First-principles data

Task: estimate the r²SCAN result for CaLiO₄P (#159).
Answer: ε_elec from r2SCAN 2.67

Q: What does r²SCAN give for F₂NbO₂Tl (#38)?
A: The ε_elec from r2SCAN is 3.89.

Q: What does r²SCAN give for TaNbO₅ (tantalum niobium oxide) (#2)?
A: The ε_elec from r2SCAN is 5.41.

Task: estimate the r²SCAN result for KNaCu₆S₄ (potassium sodium copper sulfide) (#164).
Answer: ε_elec from r2SCAN 6.02

Task: estimate the r²SCAN result for BaFSbSe₂ (#31).
Answer: ε_elec from r2SCAN 10.89

Task: estimate the r²SCAN result for ClN₃Na₂ (#166).
Answer: ε_elec from r2SCAN 2.34

Task: estimate the r²SCAN result for HfTiSn₂O₆ (hafnium titanium tin oxide) (#146).
Answer: ε_elec from r2SCAN 4.75

Task: estimate the r²SCAN result for HgZnBe₂Te₄ (mercury zinc beryllium telluride) (#82).
Answer: ε_elec from r2SCAN 8.38

Q: What does r²SCAN give for Al₂WO₆ (aluminum tungsten oxide) (#162)?
A: The ε_elec from r2SCAN is 4.84.

Task: estimate the r²SCAN result for O₃RaSi (#2).
Answer: ε_elec from r2SCAN 2.83

Task: estimate the r²SCAN result for HfO₂ (hafnium oxide) (#137).
Answer: ε_elec from r2SCAN 4.73
As measured, HfO2 (phase not stated) has an electronic permittivity of 4 (refractive index squared).

Task: estimate the r²SCAN result for Cs₂HgSiTe₄ (#121).
Answer: ε_elec from r2SCAN 6.20

Task: estimate the r²SCAN result for ordered In₀.₇₅Al₀.₂₅N (#8).
Answer: ε_elec from r2SCAN 6.69

Q: What does r²SCAN give for NaGaTe₂ (sodium gallium telluride) (#26)?
A: The ε_elec from r2SCAN is 5.81.

Task: estimate the r²SCAN result for Bi₂S₃ (bismuth sulfide) (#166).
Answer: ε_elec from r2SCAN 11.49
Experiment gives Bi2S3 (orthorhombic, Pnma) an electronic permittivity of 10.9.

Q: What does r²SCAN give for K2ZnSiTe4 (I-42m)?
A: The ε_elec from r2SCAN is 6.16.

Q: What does r²SCAN give for Cl₂Se₂Zn₃ (#115)?
A: The ε_elec from r2SCAN is 4.03.

Task: estimate the r²SCAN result for In5Ge5Si5AsP4 (Pmn21).
Answer: ε_elec from r2SCAN 12.08

Q: What does r²SCAN give for As₂Se₂Te (#166)?
A: The ε_elec from r2SCAN is 37.23.

Task: estimate the r²SCAN result for MgAl₂Se₄ (magnesium aluminum selenide) (#166).
Answer: ε_elec from r2SCAN 5.28

Task: estimate the r²SCAN result for LiYF₄ (lithium yttrium fluoride) (#88).
Answer: ε_elec from r2SCAN 2.24

Q: What does r²SCAN give for ZrSn₂O₆ (zirconium tin oxide) (#12)?
A: The ε_elec from r2SCAN is 4.03.

Task: estimate the r²SCAN result for ZnBe₃Se₄ (zinc beryllium selenide) (#121).
Answer: ε_elec from r2SCAN 5.79

Task: estimate the r²SCAN result for tetragonal scheelite BiO₄V.
Answer: ε_elec from r2SCAN 6.49